Compound  System  Method  Remark  O 1s XPS binding energy shift vs. the mean over O atoms in the defect-free film [eV]
low-density amorphous InGaZnO4 (4.75 g/cm³)  O atom (of a hydroxyl; neighbours Zn at 1.90 Å (which has 4 O), In at 2.15 Å (5 O); H at 0.989 Å; 0.99 Å from the defect) at interstitial H (charge -1; as a hydroxyl; nearest metals Zn at 2.6 Å, In at 2.8 Å, In at 2.8 Å, Zn at 2.9 Å and Zn at 3.1 Å)  LAK ΔSCF on r2SCAN geometries  a learned potential made the glass; it may ionize in a larger cell; metals trap two of the electrons, and in HSE06 such forms are almost never as stable as charge +1; without the cell's charged background, about 0.2 eV higher per unit of positive charge  0.16